## CrRh<sub>2</sub> [I4<sub>1</sub>/amd]
DFT-r2SCAN results
remark: doubtful
density of states within about 0.4 eV of the Fermi level: 0.860 states/eV per atom
spin polarisation near the Fermi level: 39.72 %
largest spin moment on one atom: 2.676 μB

## LaPtGa<sub>3</sub> [Fmm2]
WC results
density of states within about 0.4 eV of the Fermi level: 0.462 states/eV per atom

## Ti<sub>3</sub>Ni<sub>4</sub> [R-3]
r2SCAN+rVV10 results
density of states within about 0.4 eV of the Fermi level: 0.777 states/eV per atom

## RhPdCuIn [F-43m], zinc substitutional on indium, x_Zn = 12.5%
TASK results
density of states within about 0.4 eV of the Fermi level: 0.344 states/eV per atom

## CuAuSn [I4/mmm]
DFT (LDA) results
density of states within about 0.4 eV of the Fermi level: 0.303 states/eV per atom

## Y<sub>8</sub>SnSb<sub>3</sub>Te<sub>4</sub> [R-3m], neutral tellurium antisite on the antimony site, supercell size: 32 atoms
DFT-r2SCAN results
density of states within about 0.4 eV of the Fermi level: 0.375 states/eV per atom

## Ta<sub>2</sub>NbN<sub>3</sub> [P-6]
DFT-PBEsol results
density of states within about 0.4 eV of the Fermi level: 0.127 states/eV per atom

## CaNi3Si2 [P6/mmm], Sr substituting for Ca, 1 in 6
rMS-RPBEl results
density of states within about 0.4 eV of the Fermi level: 0.535 states/eV per atom

## IrPdSi [F-43m]
DFT-r2SCAN results
density of states within about 0.4 eV of the Fermi level: 0.361 states/eV per atom

## Ti3NbRu3Co [Amm2], neutral Ti vacancy (site 1 of 2), 32-atom cell
DFT-r2SCAN results
density of states within about 0.4 eV of the Fermi level: 0.450 states/eV per atom
spin polarisation near the Fermi level: 36.31 %
net spin moment of the cell: 4.409 μB
largest spin moment on one atom: 1.568 μB

## Li<sub>2</sub>CuAs [P-3m1], cadmium substitutional on lithium, substituted fraction x = 1/36
DFT-HSE06 results
density of states within about 0.4 eV of the Fermi level: 0.046 states/eV per atom

## Ba<sub>2</sub>PdCuAl<sub>6</sub> [R-3m], neutral aluminum antisite on the copper site, supercell size: 40 atoms
DFT (LDA) results
density of states within about 0.4 eV of the Fermi level: 0.323 states/eV per atom